{"formula": "V_O with NH added, near the amorphous HfO2/amorphous In2O3 interface", "case": "at a depth of 6.5 Å in amorphous In2O3 from interface 1", "xc": "r2SCAN", "remark": "one site in one model; the glass itself may hold the carrier; the passivant doesn't stay bonded at the defect; the same calculation in HSE06 missed its lab check", "transition level above valence band of amorphous In2O3 (+2/0) [eV]": 0.58}